Formula	Space group	Functional	Result
LaScPt$_{2}$Ge$_{2}$	P$\bar{3}$m1	r2SCAN	states at Fermi level with spin-orbit coupling 0.32 per eV per atom
Hf$_{2}$ZrCo$_{2}$Si$_{3}$	Cmcm	r2SCAN	states at Fermi level with spin-orbit coupling 0.53 per eV per atom; cohesive energy with spin-orbit coupling 5.93 eV/atom
Cu4Au4Zn	I4/mmm	r2SCAN	states at Fermi level with spin-orbit coupling 0.28 per eV per atom
HfTaW14	Cmmm	r2SCAN	states at Fermi level with spin-orbit coupling 0.35 per eV per atom; cohesive energy with spin-orbit coupling 7.51 eV/atom
Y$_{4}$BiN$_{3}$	P6$_{3}$/mmc	r2SCAN	states at Fermi level with spin-orbit coupling 0.28 per eV per atom
Zr4IrCu	P4/mmm	r2SCAN	states at Fermi level with spin-orbit coupling 0.60 per eV per atom; cohesive energy with spin-orbit coupling 5.81 eV/atom
Sr$_{2}$Pd$_{6}$Sb$_{3}$	P$\bar{6}$2m	r2SCAN	states at Fermi level with spin-orbit coupling 0.23 per eV per atom
RbK2HfI8	No. 10	r2SCAN+rVV10	states at Fermi level with spin-orbit coupling 0.08 per eV per atom
MgRh2PtB	P4/mmm	r2SCAN	states at Fermi level with spin-orbit coupling 0.71 per eV per atom; cohesive energy with spin-orbit coupling 5.20 eV/atom
Ba$_{4}$PtAu	P4/mmm	r2SCAN	states at Fermi level with spin-orbit coupling 0.59 per eV per atom
TlV$_{2}$Br$_{6}$	C2/m	r2SCAN+U+rVV10	states at Fermi level with spin-orbit coupling 0.43 per eV per atom
Ti2Ta4Si3C3	C2/c	r2SCAN	states at Fermi level with spin-orbit coupling 0.44 per eV per atom; cohesive energy with spin-orbit coupling 7.03 eV/atom
Au$_{2}$ZnAl	P4mm	r2SCAN	states at Fermi level with spin-orbit coupling 0.25 per eV per atom
SrPtZn	Pnma	r2SCAN	states at Fermi level with spin-orbit coupling 0.31 per eV per atom
PdTeSe$_{2}$	P2/c	r2SCAN	states at Fermi level with spin-orbit coupling 0.50 per eV per atom
PdSbSe$_{3}$	P2$_{1}$/m	r2SCAN+rVV10	states at Fermi level with spin-orbit coupling 0.70 per eV per atom